First-principles data

Calculations on the N(CH₃)₂–MoSi₂(110) adsorption system (tetragonal substrate, molybdenum/silicon surface termination) with rev-vdW-DF2 yield a shortest bond from adsorbate N to surface Mo of 2.02 Å, a longest C-H bond length within the adsorbate of 1.11 Å and a C-N bond length within the adsorbate of 1.45 Å.
Calculations on F-precovered Mo(110) (10.7 F per nm²) with adsorbed (CH₃)₂NNH₂ (surface cell area 1.12 nm²) with rev-vdW-DF2 (remark: the layer rearranges into a higher form than its reference, and a lower one may exist; the layer has a lower arrangement that the search missed) yield a shortest bond from adsorbate N to surface Mo of 2.29 Å, a longest C-N bond length within the adsorbate of 1.49 Å and a N-N bond length within the adsorbate of 1.47 Å.